Computed values

DFT-PBE run on HfGeSe (space group P4/nmm) finished: K0 = 109 GPa
DFT (r2SCAN) run on TiW₄C₅ (space group R3̄m) finished: K0 = 374 GPa
r²SCAN+U run on MnO2 (space group Pa-3) finished: K0 = 259 GPa; vs lab value: MnO2 (pyrolusite, P42/mnm): bulk modulus = 260 GPa (isothermal)
DFT (r2SCAN) run on AuIn (space group P6₃/mmc) finished: K0 = 86 GPa
DFT (r2SCAN) run on TiVCoB₂ (space group Cmmm) finished: K0 = 233 GPa
DFT (r2SCAN) run on Hf3Co2IrSn3 (space group P-62m) finished: K0 = 153 GPa
r²SCAN+rVV10 run on PbB₂O₃F₂ (space group P6₃cm) finished: K0 = 84 GPa
r²SCAN+rVV10 run on CdPdF₆ (space group R3̄) finished: K0 = 44 GPa